{"formula": "Si(111), with one OH on each top Si atom", "case": "reaction O-H* + SiMe3(NMe2) → O-SiMe3* + HNMe2 (first ligand exchange), 1.15 nm² slab cell", "xc": "ωB97M-V//r2SCAN+rVV10 with a CCSD(T) cluster correction", "remark": "r2SCAN+rVV10 missed its lab check on barriers", "activation barrier (from the adsorbed state) [eV]": 0.46, "transition-state energy (relative to the separated reactants) [eV]": -0.26, "reverse barrier (from the adsorbed products) [eV]": 1.06, "overall barrier (largest rise from any state to a later one, desorption included) [eV]": 0.46}
{"formula": "α-cristobalite SiO2(101) with 4.9 single silanols per nm²", "case": "etch step (*CH2)(*O)2SiF + H(g) → (*O)2SiHF + *CH2• (H• breaking the Si-C back bond, from the Si side; CH2 in place of one of the site's O neighbours), 1.63 nm² cell", "xc": "ωB97M-V//r2SCAN+rVV10", "remark": "r2SCAN+rVV10 missed its lab check on barriers; semilocal DFT tends to lower or remove radicals' barriers", "activation barrier (from the adsorbed state) [eV]": 0.94, "transition-state energy (relative to the separated reactants) [eV]": 0.98, "reverse barrier [eV]": 0.53, "overall barrier (largest rise from any state to a later one) [eV]": 0.98}